According to HSE06-D3(BJ)//r2SCAN+rVV10 with a CCSD(T) cluster correction, the etch step (*O)3Si(CH3) + HF(g) → (*O)2SiF(CH3) + *OH (HF breaking the Si-O back bond) on α-cristobalite SiO₂(101) with 4.9 × 10¹⁴ Si-CH₃ cm⁻² (in-plane cell area of 1.63 nm²) (remark: r2SCAN+rVV10 missed its lab check on barriers; a higher saddle may lie on the way; the saddle covers only a later part of the step) has a reaction barrier measured from the adsorbed initial state of 1.37 eV and a TS energy relative to isolated reactants of 1.00 eV. According to HSE06, an In atom (bonded to 4 O at 2.11 to 2.19 Å and 1 S at 2.57 Å; bonded to the added S; 0.8 Å into the amorphous Al2O3 from the interface) at an O vacancy with added S (charge +2; 1.6 Å into the amorphous InGaZnO4 from the interface) in a stack of amorphous Al2O3 on amorphous InGaZnO4 (remark: one small model of the interface) has a ground-state IAO charge of In of 1.21 e. According to PBEsol on HSE06 geometries, Y on Hf's site next to interstitial H in monoclinic HfO2 (space group P21/c) (charge -1, spin 1/2, about C1 symmetry, nucleus: Hf with 7 O at 2.05 to 2.24 Å, 3.54 Å from the atom with the most spin) (remark: hardly checked against measurements for such a metal; this charge is never the stable one; the orbital term is left out, and may be large; the isotropic part lacks core polarization) has a ¹⁷⁷Hf isotropic hyperfine parameter a_iso of 12.9 MHz and a ¹⁷⁷Hf dipolar HFC A_dip (A∥ = A_iso + 2A_dip) of -0.42 MHz. According to DD-PBE0 on HSE06 geometries, a pair made of a Si substitutional on Al and a Zn substitutional on Al in wurtzite AlN (charge +1, spin 1/2, about C1 symmetry, nucleus: N with 3 Al at 1.84 to 1.89 Å and 1 Zn at 1.95 Å, 3.28 Å from the atom with the most spin) has a ¹⁴N isotropic hyperfine coupling constant of 2.11 MHz, a dipolar hyperfine coupling T of ¹⁴N (A∥ = A_iso + 2T) of 3.20 MHz, a CQ(¹⁴N) of 0.96 MHz and a net spin within the atom's Voronoi cell of 0.059 electrons. At the r2SCAN-D4//rev-vdW-DF2 level, solid Gd(C13H28N3)(C5H5)2 (C13H28N3 has SMILES CC(C)N=C([N-]C(C)C)N(C(C)C)C(C)C) (molecular crystal, space group P21/c, Z = 4 in the primitive cell, hypothetical structure based on the Y analogue) (remark: the same calculation in rev-vdW-DF2 missed its lab check on differences between like compounds) shows an electronic sublimation energy (no vibrational corrections) of 123.9 kJ mol⁻¹, a molar enthalpy of sublimation at T = 298 K, taken as the electronic sublimation energy minus 2RT of 118.9 kJ mol⁻¹ and a dispersion component (D4) of the static energy of sublimation of 85.5 kJ mol⁻¹. According to PBEsol ΔSCF on r2SCAN+rVV10 geometries, a Cl atom (in Cl4Ta; bonded to Ta; one of 2 alike) of reacted TaCl5 (split into Cl4Ta (on Mo and O) and Cl (on Mo)) on Mo(110)-(2×1)-O (θ = 1/2, 3-fold hollow sites) (coverage = 0.89/nm2) (remark: not checked against measurements; other products may be lower) has a ΔEB(Cl 2p3/2) + Φ(adsorbate-free surface), relative to the average over 5 Cl bonded to Ta in gaseous TaCl₅ of -2.32 eV. At the rev-vdW-DF2//r2SCAN+rVV10 level, the etch step Br2(g) → Br (on 1 O) + Br (on 2 In) (Br2 breaking its Br-Br bond) on pristine (111) facet of bixbyite-phase In₂O₃ (in-plane cell area of 1.78 nm²) (remark: not checked against measurements; a barrierless path may exist; a lower path may exist) shows a reaction barrier measured from the adsorbed initial state of 0.20 eV, a TS energy relative to isolated reactants of -0.60 eV and an energy barrier for the reverse reaction of 0.71 eV. At the r2SCAN with HSE06 band edges level, a B substitutional on O in alpha-Al₂O₃ (space group R3̄c) (dopant-favourable growth limit, (Δμ_B, Δμ_O) = (-0.09, -5.51) eV with respect to the elements) (remark: not checked against measurements) shows a defect formation energy ΔHD,q (q = +3, EF = EV) of -6.78 eV. According to rev-vdW-DF2//r2SCAN+rVV10, ZnEt2 adsorbed on GaN(10-10), with one OH on each top Ga and one H on each top N (coverage 1.01 per nm², intact) (remark: not checked against measurements) has an adsorption energy, negative when adsorption is favourable of -0.70 eV. At the PW6B95-D3(BJ)//ωB97X-D3(BJ) level, the gas-phase proton-transfer reaction In(CH₃)(NH₂)₂ + NH₃ → In(NH₂)₃ + CH₄ (remark: the same calculation in ωB97M-V missed its lab check on activation energies) shows a ΔH‡ (298 K, singlet path, vs. separated reactants) of 105.2 kJ mol⁻¹. According to r2SCAN, an O atom (bonded to 3 Ga; to 2 Ga without the defect; 3.54 Å from the defect) at an O vacancy holding one H (charge +1; as H on metal; the missing O was bonded to 3 Ga; nearest metals Ga at 1.9 Å, Ga at 2.1 Å, Ga at 2.4 Å, Ga at 3.4 Å and Ga at 3.6 Å) in amorphous In-Ga-O with In:Ga = 1:5 (remark: not checked against measurements; a learned potential made the glass; includes a lasting rearrangement of the glass; without the cell's charged background, about 0.2 eV higher per unit of positive charge; with the core hole its sign may differ) has an O 1s binding energy shift in the initial-state approximation, relative to the O mean in the pristine film of -0.36 eV and an O 1s binding energy shift in the initial-state approximation, relative to the same atom without the defect of 0.43 eV. According to LC-ωPBE-D3(BJ)/SMD//B3LYP-D4 with no outer waters, the aqueous conversion of [Mn(C4H3O6)(H2O)3]⁻ (octahedral, sextet, ligand bound by 1 alcohol O and 2 carboxyl O, protonated at alcohol O) to [Mn(C4H4O6)(OH)(H2O)2]⁻ (octahedral, sextet, ligand bound by 2 alcohol OH and 1 carboxyl O, protonated at coordinated alcohol O ×2) (balanced by liquid water; ligand, in any protonation state: L-tartrate) (remark: not checked against measurements) has a standard ΔG at 25 °C of 5.9 kJ mol⁻¹. At the r2SCAN+rVV10 level, Fe-doped wurtzite AlN with Fe on 8.33% of cation sites (zero stress, one Al₄₄Fe₄N₄₈ SQS supercell, coherent switching path through the planar layered-hexagonal structure) (remark: not checked against measurements; an electronic state is unsure) shows a ferroelectric switching barrier of 215.2 meV per formula unit, an energy difference between the reversed and initial states at fixed dopant positions of 0.0 meV per formula unit and a Ps = ΔP/2 along the c axis of 134.2 μC/cm². According to PBE0-D3(BJ)/SMD//B3LYP-D4, the aqueous cleavage of the Si-H bond of Si(OSiH3)(SiH3)2-H (a cluster model of silicon's native oxide) by F⁻ with NH4⁺ (3 extra explicit H2O, [preassociated etchant] = 1 M, associative mechanism) (remark: this method missed its lab check) has an activation free energy at 25 °C (largest rise from the reactants or any earlier minimum) of 69.3 kJ mol⁻¹ and a log10(k_Eyring/s⁻¹) per bond at 25 °C with 1 mol/L pre-associated etchant of 0.7. According to HSE06-D3(BJ)//r2SCAN+rVV10 with a ωB97M-V cluster correction, the etch step (*C)2(*CH)CH + H2O(g) → (*C)2CH(OH) + *CH2 (H2O breaking the C-C dimer bond) on diamond(100)-(2×1), with one H on each dimer atom (1.01 nm² cell) (remark: r2SCAN+rVV10 missed its lab check on barriers; the saddle may be that of another motion) has a reaction barrier measured from the adsorbed initial state of 3.97 eV, a TS energy relative to isolated reactants of 3.85 eV, an energy barrier for the reverse reaction of 2.17 eV and an overall reaction barrier, taken as the greatest climb from any state to one after it of 3.97 eV. At the r2SCAN+rVV10 level, the band of the antisymmetric C-H stretch of CH3 bonded to N (the highest in wavenumber of 3 such; 2 modes per cell) at the reacting site after the step Ta(NMe2)5 → Ta(NMe2)4* + NMe2* on pristine Ru(0001) (simulation cell of 1.0 nm²) (remark: not checked against measurements; the product may have lower forms) shows an IR intensity per cell with the field normal to the surface of 2.6 km/mol. At the transition-state theory on rev-vdW-DF2//r2SCAN+rVV10 level, the reaction ZnEt* → Zn* + Et* (further dissociation; following ZnEt2 → ZnEt* + Et*; the grafted Zn is bonded to three Rh of the surface) on pristine Rh(111) surface (surface supercell of 0.99 nm²) (remark: not checked against measurements; its electronic state is in doubt; r2SCAN+rVV10's magnetism here may be an artefact) shows a log10(k/s⁻¹) at 100 °C of 6.9, a log10(k/s⁻¹) at 200 °C of 7.9, a log10(k/s⁻¹) at 300 °C of 8.5 and a log10(k/s⁻¹) at 400 °C of 8.9. According to DD-r2SCAN, a Ti substitutional on Hf in HfZrO₄ (space group Pc) (μ_tot(q = +2) = 2 μB, μ_tot(q = +1) = 1 μB) (remark: the same atoms are lower as another defect; the host itself traps this carrier about as well) has a (+2/+1) thermodynamic transition level above the valence band edge of 0.82 eV and a (+2/+1) thermodynamic transition level below the conduction band edge of 5.51 eV. At the optB88-vdW//rev-vdW-DF2 level, the dissociation Si₃H₈* → SiH₃SiHSiH₃* + H* on the mixed Ni/Si-terminated NiSi(111) surface precovered with 1.9 dmap per nm² (1.54 nm² cell, dmap: 1-dimethylamino-2-propoxide) (remark: the same calculation in rev-vdW-DF2 missed its lab check on clean surfaces' barriers; an adsorbed state may be short-lived; it may split as it lands; the layer has a lower arrangement that the search missed) shows a barrier height from the adsorbed reactant to the transition state of 0.33 eV. According to r2SCAN, Na migration by the vacancy mechanism in NbC (space group Fm-3m) (on Nb's site, paired with a vacancy of Nb) (remark: not checked against measurements; an upper bound; activation energies built on it missed their lab check) has a migration energy for three-dimensional diffusion of 4.59 eV and an energy of the highest solute–vacancy exchange transition state above the lowest-energy solute–vacancy pair of 2.71 eV. According to optB88-vdW//rev-vdW-DF2, HN(CH₃)₂ adsorbed on the (101̄1) facet of Ni₂Al₃ with Al as the terminating layer (remark: the same calculation in rev-vdW-DF2 missed its lab check) has a surface binding energy of the adsorbate, Eb (negative if bound) of -1.37 eV and an E_f [CH₄(g)/NH₃(g)/H₂(g) reference] of 0.51 eV. At the r2SCAN level, a Zn atom (bonded to 3 O; to 4 O without the defect; 2.98 Å from the defect) at interstitial H (charge -1; as a hydroxyl; nearest metals Zn at 2.4 Å, Zn at 2.4 Å, Zn at 2.5 Å, Ga at 2.6 Å and Zn at 2.8 Å) in amorphous Ga-Zn-O with Ga:Zn = 1:5 (remark: such values missed their lab check; a learned potential made the glass; metals trap two of the electrons, and in HSE06 such forms are almost never as stable as charge +1) shows a nuclear quadrupole coupling constant C_Q of ⁶⁷Zn of -20.3 MHz and an asymmetry parameter η of the electric field gradient tensor of 0.79. At the ωB97X-D3(BJ) level, the gas-phase ligand-exchange reaction Ta(C₂H₅)(CH₃)₃Cl + Zn(C₂H₅)₂ → Ta(C₂H₅)₂(CH₃)₃ + Zn(C₂H₅)Cl shows a ΔS‡ (298 K, 1 bar, singlet path, vs. separated reactants) of -258.8 J/(mol K) and a ΔE_ZPE (singlet TS minus separated reactants) of 12.3 kJ mol⁻¹. At the optB88-vdW//rev-vdW-DF2 level, the reaction SiH3Cl* → SiH2Cl* + H* on Si-terminated tetragonal MoSi2(112) precovered with 9.7 CO per nm² (1.24 nm² cell) (remark: the same calculation in rev-vdW-DF2 missed its lab check on clean surfaces' barriers; the surface itself rearranges; the layer rearranges into a lower form than its reference; an adsorbed state may be short-lived; the layer has a lower arrangement that the search missed; counts from the reactant's rearranged layer; the top may be too high, as its layer is in a higher form than the reactant's; may include a further rebuilding of the surface; the top lies below the separated reactants or products) shows a barrier height from the adsorbed reactant to the transition state of 1.36 eV.